## SiClOH* → OH* + SiCl* on Si-terminated Mo5Si3(110)
rev-vdW-DF2 results
remark: not checked against measurements
ΔE_r (each adsorbed species calculated separately): 0.19 eV